Within r2SCAN+rVV10, a single Mg adatom on monolayer h-BN (remark: this method missed its lab check on metal adatoms) is found to have an atomic adsorption energy with respect to the isolated atom (negative means binding) of -0.140 eV.

Within DFT (r2SCAN), O at a vacancy of Pd near Pd on Al's site in PdAl (P213) (remark: another form has nearly the same energy) is found to have a Δr(O, nearest ideal Pd site) of 1.26 angstrom.

Within DFT (r2SCAN), Al-site-doped AlAs (F-43m) with 6.8×10²⁰ Cd atoms per cm³ (3.12% of that sublattice) (periodic array of neutral dopants, at the undoped r2SCAN lattice, no spin-orbit coupling) (remark: the same calculation in HSE06 missed its lab check) is found to have a rigid-band optical mass of the undoped host at the same hole density of 0.552 mₑ and an unscreened free-carrier plasma energy from rigid emptying of the undoped host's valence bands to the same hole concentration of 1.31 eV.

An O atom (neighbours Ga at 1.93 Å (which has 4 O), In at 2.20 Å (5 O), In at 2.37 Å (5 O), In at 2.42 Å (6 O); 3.18 Å from the defect) at an O vacancy (charge 0; the missing O was bonded to 2 In and 2 Ga; nearest metals Ga at 1.7 Å, In at 2.3 Å, Ga at 2.4 Å, In at 2.5 Å and Ga at 3.5 Å) in amorphous In-Ga mixed oxide with a molar In-to-Ga ratio of 3:1 was studied in DFT (r2SCAN) (remark: such values missed their lab check; a learned potential made the glass; the structure isn't a minimum in HSE06; it may ionize in a larger cell), where its ¹⁷O QCC (C_Q) equals 2.82 MHz and its quadrupolar asymmetry parameter η_Q equals 0.77.

A selenium substitutional on oxygen in ordered Hf0.5Zr0.5O2 (No. 4) (an ordered alloy, on the 2a site with 2 Zr + 1 Hf + 1 O neighbours at a mean 2.21 Å) was studied in hybrid DFT (HSE06) (remark: this charge state isn't settled), where its d_min(Se–Zr), q = -1 equals 2.43 angstrom, its Se off-site displacement, q = -1 equals 0.44 angstrom, its d_min(Se–Zr), q = -2 equals 2.44 angstrom and its Se off-site displacement, q = -2 equals 0.33 angstrom.

Vacancy-mediated migration of indium in TiC (titanium carbide) (No. 225) (on C's site, paired with a vacancy of C) was studied in DFT (r2SCAN) (remark: this method missed its lab check), where its activation energy of diffusion at a fixed vacancy concentration equals 3.01 eV.

Within hybrid DFT (HSE06), a chromium substitutional on titanium in tetragonal SrTiO3 (No. 140) (charge 0, spin 1, about C1 symmetry, nucleus: Cr with 6 O at 1.80 to 2.01 Å, part of the defect and with the most spin) (remark: not checked against measurements; some of the distortion may be the host's own) is found to have a ⁵³Cr quadrupole coupling constant of 27.8 MHz and an electric field gradient asymmetry parameter of 0.20.

Vanadium (V, which isn't a vacancy) on Hf's site in monoclinic HfO2 (P21/c) (charge +2, spin 1/2, about C1 symmetry, nucleus: O with 3 Hf at 2.05 to 2.14 Å, 2.55 Å from the atom with the most spin) was studied in DD-PBE0 on HSE06 geometries (remark: a lower, rearranged state exists), where its ¹⁷O Fermi contact term equals -16.8 MHz, its anisotropic part b of the ¹⁷O hyperfine interaction (A∥ = a_iso + 2b) equals -19.9 MHz, its ¹⁷O nuclear quadrupole coupling e²Qq/h equals -1.20 MHz and its Voronoi spin population of the atom equals 0.118 electrons.

[Cd(C2HO4)(H2O)5]+ in water (octahedral, singlet, ligand bound by 1 carboxyl O, protonated at carboxyl O; ligand, in any protonation state: oxalate) was studied in ωB97M-V/SMD//B3LYP-D4 with no outer waters, where its intrinsic atomic orbital (IAO) charge of the Cd atom equals 1.59 e, its Knizia IAO charge on the oxalate ligand equals -0.83 e, its average net charge per water ligand from IAO population analysis equals 0.05 e and its partial charge on the most positive H atom from intrinsic atomic orbital analysis equals 0.433 e.

Zr substituted at the Ru position in non-crystalline Ru72B28 (mean over sites) was studied in DFT (r2SCAN) (remark: a learned potential made the glass), where its Bader charge on the Zr atom equals 1.65 e, its Bader atomic volume of Zr equals 11.5 Å3, its magnetic moment on Zr equals 0 Bohr magnetons and its nearest-neighbour distance from Zr equals 2.45 angstrom.

Within HSE06 at r2SCAN's lattice, Al on In's site next to Mo on In's site in bixbyite In2O3 (Ia-3) (charge +3, C1 symmetry, local vibrational mode: the 3rd highest of 3 found about its light atoms, mostly of atoms other than the defect's Al, in a phonon gap) (remark: its lab check passed, but had no case like this; the structure may be metastable in r2SCAN; further local modes may be missing; may lie within the host's longitudinal optical band) is found to have a harmonic frequency of 268 1/cm.

An O atom (bonded to 1 In and 2 Ga; 2.96 Å from the defect) at an O vacancy holding one H (charge +1; as H on metal; the missing O was bonded to 3 Ga; nearest metals Ga at 1.9 Å, Ga at 2.1 Å, Ga at 2.4 Å, Ga at 3.4 Å and Ga at 3.6 Å) in amorphous In-Ga mixed oxide with a molar In-to-Ga ratio of 1:5 was studied in LAK on r2SCAN geometries (remark: such values missed their lab check; a learned potential made the glass; includes a lasting rearrangement of the glass), where its ¹⁷O QCC (C_Q) equals 4.01 MHz.